With r2SCAN+rVV10, we obtain for Ruddlesden-Popper Sr4Zr3O10 ((001) film at 0% biaxial strain, space group P21/c) (remark: not checked against measurements; the Ruddlesden-Popper cell can't hold tilts that may lower it) a Zr effective coordination number of 6, a largest Zr displacement magnitude u_max from ideal positions of 0.10 Å and a largest O displacement magnitude u_max from ideal positions of 0.44 Å. With r2SCAN+rVV10, we obtain for monoclinic ZrO2:Se (P21/c, Se on 3.12% of anion sites) (Zr32O62Se2 periodic cell, no epitaxial constraint, relaxed lattice) an effective coordination number of zirconium of 6.6, a mean bond length around Zr of 2.153 Å, an effective coordination number of oxygen of 3.4, a mean bond length around O of 2.150 Å, an effective coordination number of selenium of 3.6 and a mean bond length around Se of 2.599 Å.